{"formula": "BaSn2O3", "sg": "C2/c", "xc": "r²SCAN", "density of states effective mass for electrons [mₑ]": 2.6, "effective density of states at the conduction band edge at room temperature [per cm³]": 1e+20, "energy separation between the two lowest conduction bands [eV]": 0.73, "hole effective mass [mₑ]": 0.76, "hole density-of-states effective mass [mₑ]": 1.9, "effective density of states in the valence band at room temperature [per cm³]": 6.5e+19}
{"formula": "rubidium silver plutonium bromide (RbAgPu2Br8)", "sg": "#10", "xc": "r2SCAN+rVV10", "density of states effective mass for electrons [mₑ]": 17, "effective density of states at the conduction band edge at room temperature [per cm³]": 1.8e+21, "splitting between the lowest CB and the next like-spin CB [eV]": 0.11, "hole density-of-states effective mass [mₑ]": 28, "effective density of states in the valence band at room temperature [per cm³]": 3.8e+21, "energy separation to the next valence band of the same spin [eV]": 0.09}
{"formula": "Ba4CoTi2O10", "sg": "Cmce", "xc": "r2SCAN+U", "density of states effective mass for electrons [mₑ]": 12, "effective density of states at the conduction band edge at room temperature [per cm³]": 1.1e+21, "splitting between the lowest CB and the next like-spin CB [eV]": 0.00, "energy separation to the opposite-spin conduction band minimum [eV]": 0.31, "hole effective mass [mₑ]": 11, "hole density-of-states effective mass [mₑ]": 6.9}
{"formula": "F6RbSe", "sg": "#166", "xc": "r²SCAN", "density of states effective mass for electrons [mₑ]": 4.4, "effective density of states at the conduction band edge at room temperature [per cm³]": 2.3e+20, "splitting between the lowest CB and the next like-spin CB [eV]": 0.07, "hole effective mass [mₑ]": 36, "hole density-of-states effective mass [mₑ]": 17, "effective density of states in the valence band at room temperature [per cm³]": 1.7e+21}
{"formula": "potassium beryllium chromium sulfide (KBeCrS3)", "sg": "#63", "xc": "r²SCAN", "density of states effective mass for electrons [mₑ]": 3.9, "effective density of states at the conduction band edge at room temperature [per cm³]": 1.9e+20, "splitting between the lowest CB and the next like-spin CB [eV]": 0.54, "hole effective mass [mₑ]": 1.3, "hole density-of-states effective mass [mₑ]": 3.6, "effective density of states in the valence band at room temperature [per cm³]": 1.7e+20}
{"formula": "Cl4F2IrK2", "sg": "#139", "xc": "r²SCAN", "density of states effective mass for electrons [mₑ]": 20, "effective density of states at the conduction band edge at room temperature [per cm³]": 2.2e+21, "splitting between the lowest CB and the next like-spin CB [eV]": 1.61, "hole effective mass [mₑ]": 4.2, "hole density-of-states effective mass [mₑ]": 5.1, "effective density of states in the valence band at room temperature [per cm³]": 2.9e+20}
{"formula": "CsNaZrS3", "sg": "Cmcm", "xc": "r2SCAN+rVV10", "density of states effective mass for electrons [mₑ]": 1.1, "effective density of states at the conduction band edge at room temperature [per cm³]": 2.7e+19, "energy separation between the two lowest conduction bands [eV]": 1.07, "hole effective mass [mₑ]": 1.3, "hole density-of-states effective mass [mₑ]": 2.8, "effective density of states in the valence band at room temperature [per cm³]": 1.2e+20}
{"formula": "Fe3O24P6SbSr2", "sg": "#146", "xc": "r2SCAN+U", "density of states effective mass for electrons [mₑ]": 9.9, "effective density of states at the conduction band edge at room temperature [per cm³]": 7.9e+20, "splitting between the lowest CB and the next like-spin CB [eV]": 0.01, "energy separation to the opposite-spin conduction band minimum [eV]": 0.11, "hole effective mass [mₑ]": 8.0, "hole density-of-states effective mass [mₑ]": 6.2}
{"formula": "indium aluminum sulfide (InAlS3)", "sg": "#169", "xc": "r²SCAN", "density of states effective mass for electrons [mₑ]": 1.2, "effective density of states at the conduction band edge at room temperature [per cm³]": 3.4e+19, "energy separation between the two lowest conduction bands [eV]": 0.14, "hole effective mass [mₑ]": 3.7, "hole density-of-states effective mass [mₑ]": 9.9, "effective density of states in the valence band at room temperature [per cm³]": 7.9e+20}
{"formula": "Br6H16HgN4", "sg": "#128", "xc": "r2SCAN+rVV10", "density of states effective mass for electrons [mₑ]": 0.53, "effective density of states at the conduction band edge at room temperature [per cm³]": 9.6e+18, "energy separation between the two lowest conduction bands [eV]": 0.45, "hole effective mass [mₑ]": 3.2, "hole density-of-states effective mass [mₑ]": 8.1, "effective density of states in the valence band at room temperature [per cm³]": 5.8e+20}
{"formula": "Ca2ScAlSe5", "sg": "Cmc21", "xc": "r²SCAN", "density of states effective mass for electrons [mₑ]": 0.80, "effective density of states at the conduction band edge at room temperature [per cm³]": 1.8e+19, "energy separation between the two lowest conduction bands [eV]": 0.28, "hole effective mass [mₑ]": 1.1, "hole density-of-states effective mass [mₑ]": 1.1, "effective density of states in the valence band at room temperature [per cm³]": 2.7e+19}
{"formula": "CuMgP2O7", "sg": "C2", "xc": "r²SCAN", "density of states effective mass for electrons [mₑ]": 18, "effective density of states at the conduction band edge at room temperature [per cm³]": 1.9e+21, "splitting between the lowest CB and the next like-spin CB [eV]": 4.17, "hole effective mass [mₑ]": 14, "hole density-of-states effective mass [mₑ]": 12, "effective density of states in the valence band at room temperature [per cm³]": 1e+21}